{"compound": "full-Heusler TiMn2Si", "method": "PBE", "enthalpy of formation [eV per atom]": -0.50}